{"compound": "gas-phase oxidative addition Ru(acac)2(CO) + SiH2Cl2 → RuH(SiHCl2)(acac)2(CO)", "system": "acac: acetylacetonate", "method": "ωB97X-D3(BJ)", "Hirshfeld atomic charge on ruthenium in reactant 1 [e]": 0.49, "internuclear distance of the reacting Si–H bond in the second reactant [Å]": 1.47, "Mayer's bond order for the reacting silicon-hydrogen bond in the second-listed reactant": 0.94, "net atomic charge of Si in the second reactant from Hirshfeld analysis [e]": 0.35}
{"compound": "clean (110) surface of tantalum", "system": "surface Ta atom (bonded to H and 10 Ta, and to C and Ga of the adsorbate; 0.1 Å above the adsorbate-free surface's top heavy atom) beside reacted GaEt3 (split into C2H5Ga (on Ta), C2H5 (on Ta), C2H4 (on Ta) and H (on Ta)), adsorbate coverage of 0.81 per nm²", "method": "r²SCAN+rVV10", "remark": "other products may be lower", "d(Ta–H) [Å]": 1.97, "shortest Ta–Ta bond length [Å]": 2.82, "maximum Ta–Ta bond length [Å]": 3.38, "Ta(surface)-C(adsorbate) bond distance [Å]": 2.19, "Ta(surface)-Ga(adsorbate) bond distance [Å]": 2.72}
{"compound": "product adduct in the gas-phase ligand-exchange reaction of TaH3I2 with AlH3 to give TaH4I and AlH2I", "system": "multiplicity: singlet", "method": "ωB97X-D3(BJ)", "d(Al–I) for the bond formed by the reaction [Å]": 2.54, "Al-I Mayer bond order (bond formed by the reaction)": 0.88}
{"compound": "B diffusion along the Σ7 (321)[-111] symmetric tilt grain boundary in bcc Mo", "method": "GGA-PBEsol", "remark": "the same calculation in r2SCAN missed its lab check", "ΔE_seg (reference: most stable solute site in bulk Mo, negative = segregation favored) [eV]": -2.86}
{"compound": "ferroelectric Pca2_1 HfO2(001) film sandwiched between N-terminated ZrN(111) electrodes under short-circuit conditions", "system": "tFE = 8 cation layers, B1-ZrN strained to the FE lattice, abrupt monodomain model, P vs. cubic fluorite", "method": "TASK on r²SCAN+rVV10 geometries", "remark": "the same calculation in HSE06 missed its lab check; the electrode is strained by up to 6.9%; an electrode reconstructed", "EF − EV at the interface that the polarisation points towards [eV]": 1.33}
{"compound": "monoclinic ZrO2", "space_group": "P21/c, #14", "system": "Y dopant on a Zr site neighboring a Ta dopant on a Zr site (YZr–TaZr), lowest-energy configuration for each charge state", "method": "HSE", "remark": "not checked against measurements", "trace of the relaxation volume tensor for q = +1, EF at the VBM [Å³]": 3.1, "relaxation volume for q = +1, EF at the CBM [Å³]": 2.5}
{"compound": "reaction Ni(CH2CHCH2)(Cp)* → Ni(CH2CCH2)(Cp)* + H* on Si-terminated NiSi2(111) precovered with 2.6 N(CH3)2 per nm²", "system": "in-plane cell area 1.15 nm²", "method": "r²SCAN+rVV10//rev-vdW-DF2", "remark": "the same calculation in rev-vdW-DF2 missed its lab check on clean surfaces' barriers", "ETS − EIS, with the adsorbed reactant as initial state [eV]": 1.88, "TS energy vs. gas-phase reactant [eV]": 0.43}
{"compound": "splitting of SiHCH2CHCH2* into CH2CHCH2* and SiH* on the (010) face of NiSi terminated by nickel and silicon (b the shortest axis, c the longest)", "method": "optB88-vdW//rev-vdW-DF2", "remark": "not checked against measurements", "reaction energy for separately adsorbed reactants and products [eV]": 0.08}
{"compound": "BN", "space_group": "F-43m, #216", "system": "Fe interstitial (Fe_i), charge state -1, 1 unpaired electron, free-carrier scattering neglected", "method": "r²SCAN + T-matrix and Boltzmann transport", "remark": "this method missed its lab check on dopants that give free carriers; the defect's scattering is probably a little low; leaves out scattering by the defect's spin or reorientation; may not be converged in the phonon mesh", "number density of defects degrading the 300 K lattice thermal conductivity by 10% [cm^-3]": 2e+18, "number density of defects degrading the 300 K lattice thermal conductivity by 50% [cm^-3]": 2.8e+19}
{"compound": "GaSb", "space_group": "F-43m, #216", "system": "recoiling Sb atom, primary knock-on atom with 4 bonds to gallium, 0 K simulation cell of 144 atoms, launched roughly 3° off [-1-1-1] and 3° from head-on toward a bonded neighbor, launch line passing 0.1 Å from the gallium atom 2.6 Å ahead", "method": "r²SCAN molecular dynamics", "peak displacement of the struck atom (6.91 eV recoil) [Å]": 1.64, "peak displacement of the struck atom (7.57 eV recoil) [Å]": 0.98, "peak displacement of the struck atom (8.29 eV recoil) [Å]": 1.01}
{"compound": "a-InGaZnO (In:Ga:Zn = 2:1:3)", "system": "Zn atom (bonded to 4 O; 2.61 Å from the defect) (the higher in coupling of 2 such) at an O vacancy holding two H (charge +2; as one H on metal and a hydroxyl; the missing O was bonded to 3 In and 1 Zn; nearest metals In at 2.0 Å, Zn at 2.3 Å, In at 2.4 Å, In at 2.8 Å and Zn at 2.8 Å)", "method": "r²SCAN", "remark": "such values missed their lab check; a learned potential made the glass; the sign means little, as η is near 1", "⁶⁷Zn C_Q [MHz]": 29.9, "asymmetry ηQ of the quadrupole coupling tensor": 0.98}
{"compound": "argutite (GeO2)", "system": "Co dopant on a Ge site (CoGe), charge 0, spin 1/2, about D2h symmetry, nucleus: O with 1 Co at 1.87 Å and 2 Ge at 1.89 Å, 1.87 Å from the atom with the most spin, mean of 2 alike", "method": "HSE", "¹⁷O A-tensor eigenvalue of smallest magnitude [MHz]": 3.58, "¹⁷O principal hyperfine coupling constant (middle by magnitude) [MHz]": 14.0, "¹⁷O principal hyperfine coupling constant (largest in magnitude) [MHz]": -23.3, "core contribution to the ¹⁷O Fermi contact term [MHz]": 3.41}
{"compound": "AlN", "system": "Zr dopant on an Al site neighboring a Hf dopant on an Al site (ZrAl–HfAl), lowest-energy configuration for each charge state", "method": "DD-r²SCAN", "remark": "not checked against measurements", "lowest principal elastic dipole moment at charge 0 (positive sign: defect expands the lattice) [eV]": 12.6, "middle principal value of the elastic dipole tensor Pij at q = 0 (positive = expands the crystal) [eV]": 31.0, "P1 in the 0 charge state (elastic dipole principal values ordered P1 ≥ P2 ≥ P3, positive for dilatation of the crystal) [eV]": 32.1}
{"compound": "wurtzite AlN with 8.33% B and 8.33% Gd on the cation sublattice", "system": "cell relaxed to zero stress, single Al40B4Gd4N48 SQS, lowest-energy polarization inversion path found with no imposed uniformity, 48 f.u.", "method": "LDA", "remark": "not checked against measurements", "polarization switching barrier [meV per formula unit]": 75.8}
{"compound": "an extra La atom in amorphous GeO2", "system": "charge +2, Fermi level at mid-gap, mean over cells' lowest sites", "method": "r²SCAN+rVV10 on r²SCAN geometries", "remark": "not checked against measurements; a learned potential made the glass; an electronic state is unsure", "E_sol (ref. bulk La) [eV]": -5.73, "formation energy with μ_La set to the energy of an isolated La atom [eV]": -9.95}
{"compound": "product adduct in the gas-phase ligand-exchange reaction of InCl3 with SiH(CH3)3 to give InHCl2 and SiCl(CH3)3", "system": "multiplicity: singlet", "method": "ωB97X-D3(BJ)", "d(Si–Cl) for the bond formed by the reaction [Å]": 2.14, "Si-Cl Mayer bond order (bond formed by the reaction)": 0.87}
{"compound": "gaseous SiFClBrI", "system": "name: bromochlorofluoroiodosilane", "method": "G0W0@ωB97X-D3(BJ)//ωB97X-D3(BJ)", "binding energy of the occupied level numbered 7 from the HOMO, degenerate sets counted once [eV]": 16.3, "binding energy of the occupied level numbered 8 from the HOMO, degenerate sets counted once [eV]": 16.8, "binding energy of the occupied level numbered 9 from the HOMO, degenerate sets counted once [eV]": 19.1}
{"compound": "WC", "space_group": "P-6m2, #187", "system": "Zn diffusing by the vacancy mechanism, occupying the W lattice site, associated with a missing W atom", "method": "r²SCAN", "remark": "not checked against measurements; activation energies built on it missed their lab check", "Em in the (001) plane [eV]": 3.11, "Em (3D), upper bound [eV]": 4.30, "highest saddle-point energy for solute jumps, relative to the most stable solute–vacancy pair [eV]": 1.18}
{"compound": "gaseous SiF(NH3)", "system": "name: amminefluorosilicon", "method": "binary-encounter-Bethe (BEB) theory on Hartree-Fock orbitals with an ωB97M-V threshold", "remark": "this method missed its lab check", "peak total electron-impact ionisation cross-section [Å²]": 7.94}
{"compound": "the reaction Ir(CH2CHCHCH2)(Cp)* → Ir(Cp)* + CH2CHCHCH2* on Ir(211) precovered with 7.7 CO per nm²", "system": "1.82 nm² cell", "method": "optB88-vdW//rev-vdW-DF2", "remark": "the same calculation in rev-vdW-DF2 missed its lab check on clean surfaces' barriers; the saddle has no imaginary mode on a rigid slab", "ETS − EIS, with the adsorbed reactant as initial state [eV]": 0.29, "TS energy vs. gas-phase reactant [eV]": -2.66, "transition-state energy relative to that on the clean surface, both referenced to the gas phase [eV]": 1.46}
{"compound": "B2H6 adsorbed on amorphous HfO2 with 6.7 F per nm²", "system": "molecular adsorbate, areal density 0.84 nm⁻²", "method": "r²SCAN+rVV10", "remark": "one small patch, and a learned potential made the glass; the surface is metastable, as it has a lower form", "shortest bond length between an H atom of the adsorbate and an Hf atom of the surface [Å]": 2.38, "largest change in d(B–H) from the free to the adsorbed molecule [Å]": 0.013}
{"compound": "a-InGaZnO (In:Ga:Zn = 2:3:1)", "system": "In atom (bonded to 6 O; 3.94 Å from the defect) at an O vacancy with one H 4.2 Å away (charge -1; as H on metal; the missing O was bonded to 2 In and 2 Ga; the metals nearest to the vacant site are In at 1.6 Å, Zn at 1.8 Å, Ga at 1.9 Å, Ga at 3.1 Å and Ga at 3.6 Å)", "method": "LAK on r²SCAN geometries", "remark": "such values missed their lab check, which had only other elements; a learned potential made the glass; it may ionize in a larger cell; metals trap two of the electrons, and in HSE06 such forms are almost never as stable as charge +1", "¹¹⁵In quadrupole coupling C_Q (eQV_zz/h) [MHz]": 213}
{"compound": "Rh(CH2CHCH2)(CO)2* → Rh(CH2CHCH)(CO)2* + H* on Rh-precovered Al/Rh-terminated RhAl(110) (15.8 Rh/nm²)", "system": "in-plane cell area 1.01 nm²", "method": "rev-vdW-DF2", "remark": "this method missed its lab check on clean surfaces' barriers; it may split as it lands", "ETS − EIS, with the adsorbed reactant as initial state [eV]": 0.24}
{"compound": "hydroxylated hexagonal (wurtzite) ZnO(10-10) with terminal OH at 3.0, bridging OH at 3.0 and H2O at 3.0 per nm²", "system": "N atom (in C4H13N2Si; bonded to 2 C and Si) of the adsorbed product of the step O-H* + SiH(NMe2)3 → O-SiH(NMe2)2* + HNMe2, adsorbate coverage of 0.75 per nm²", "method": "r²SCAN ΔSCF on r²SCAN+rVV10 geometries", "remark": "not checked against measurements; the product may have lower forms", "N 1s CLS (ref.: N bonded to 2 C and Si in SiH(NMe2)3 gas) [eV]": -0.50, "N 1s core-electron binding-energy shift excluding final-state relaxation, relative to N coordinated by 2 C and Si in gas-phase SiH(NMe₂)₃ [eV]": 0.34, "relaxation contribution to the N 1s BE shift relative to N bonded to 2 C and Si in the free SiH(NMe2)3 molecule [eV]": -0.84}
{"compound": "P21/c Hf0.5Zr0.5O2 co-doped with 3.12% Y on the cation sublattice and 1.56% F on the anion sublattice", "system": "zero external stress, random alloy modelled by one Zr16Hf15YO63F SQS", "method": "r²SCAN+rVV10", "remark": "not checked against measurements", "total energy relative to the ferroelectric orthorhombic phase (Pca21) [meV per formula unit]": -35.6}
{"compound": "(111) face of bare aluminum", "system": "ordered monolayer of the carboxylic acid C8H8O2 (R-COOH → RCOO* + ½ H2, R = benzyl)", "method": "optB88-vdW on rev-vdW-DF2 geometries", "remark": "this kind of calculation missed its lab check", "optimal packing density among 3.63, 4.15 and 4.84 (lowest energy per molecule) [molecules/nm²]": 3.63}
{"compound": "Ga_i in amorphous Ti37Al27C36", "system": "relaxation started from the biggest holes in the network, averaged over sites", "method": "r²SCAN", "remark": "not checked against measurements; a learned potential made the glass; an estimate, as the glass settled further at some sites", "E_sol (ref. bulk Ga) [eV]": 0.44}
{"compound": "reaction Ti(N(CH3)2)3(Cp)* → Ti(CH3NCH2)(N(CH3)2)2(Cp)* + H* on Si-terminated C54-TiSi2(111) precovered with 8.8 Cl per nm²", "system": "in-plane cell area 1.82 nm²", "method": "harmonic transition-state theory on r²SCAN+rVV10//rev-vdW-DF2", "remark": "the same calculation in rev-vdW-DF2 missed its lab check on clean surfaces' barriers; the surface itself rearranges; counts from the reactant's rearranged layer; may include a further rebuilding of the surface; any barrier to entering the layer is left out; only an estimate, as no saddle converged; may be too fast, as any rise to the separated fragments isn't counted", "log10 γ (reaction probability per gas-phase collision with the surface, no blocking by the layer, 300 °C)": -2.3}
{"compound": "amorphous InGaZnO4 of low density (5.53 g/cm³)", "system": "O atom (bonded to 1 Ga and 2 Zn; 3.67 Å from the defect) at an O vacancy with one H 2.6 Å away (charge -1; as H on metal; the missing O was bonded to 2 In and 1 Zn; the metals nearest to the vacant site are In at 1.5 Å, In at 1.9 Å, Zn at 3.3 Å, Zn at 3.4 Å and Zn at 3.5 Å)", "method": "r²SCAN", "remark": "not checked against measurements; a learned potential made the glass; the structure isn't a minimum in HSE06; metals trap two of the electrons, and in HSE06 such forms are almost never as stable as charge +1; without the cell's charged background, about 0.2 eV higher per unit of positive charge; with the core hole its sign may differ", "O 1s binding energy shift without final-state effects, relative to the O average in the defect-free film [eV]": -0.26, "initial-state oxygen 1s core-electron binding energy minus that of the same atom without the defect [eV]": -0.24}
{"compound": "β-Ga2O3", "space_group": "C2/m, #12", "system": "Li interstitial neighboring a Li dopant on a Ga site (Li_i–Li_Ga), charge 0, spin 1/2, on the Ga site with 4 O at a mean 1.84 Å, about C1 symmetry, nucleus: Ga with 4 O at 1.82 to 1.86 Å, 3.31 Å from the atom with the most spin", "method": "HSE", "remark": "a lower, rearranged state exists; the isotropic part lacks core polarization", "gallium-69 hyperfine parameter along the principal axis of weakest coupling [MHz]": -15.6, "⁶⁹Ga A-tensor eigenvalue of intermediate magnitude [MHz]": -16.9, "⁶⁹Ga A-tensor eigenvalue of largest magnitude [MHz]": -17.2}
{"compound": "Si3H8* → SiH3SiH2SiH2* + H* step on CsCl-type RuSi(110) with Ru/Si termination and a tmm precoverage of 2.1 nm⁻²", "system": "0.97 nm² cell, tmm: trimethylenemethane", "method": "harmonic transition-state theory on r²SCAN+rVV10//rev-vdW-DF2", "remark": "the same calculation in rev-vdW-DF2 missed its lab check on clean surfaces' barriers; an adsorbate has partly split; it may split as it lands", "decadic logarithm of the forward rate coefficient in s⁻¹ at 200 °C": -0.1, "decadic logarithm of the forward rate coefficient in s⁻¹ at 300 °C": 2.1, "decadic logarithm of the forward rate coefficient in s⁻¹ at 400 °C": 3.6}
{"compound": "orthorhombic PbZrO3", "system": "Ta dopant on a Zr site (TaZr)", "method": "HSE", "remark": "this charge state isn't settled", "closest tantalum–oxygen distance, charge state +1 [Å]": 1.93, "distance of the Ta atom from the lattice site, charge +1 [Å]": 0.02, "closest tantalum–oxygen distance, charge state -4 [Å]": 1.96, "distance of the Ta atom from the lattice site, charge -4 [Å]": 0.21}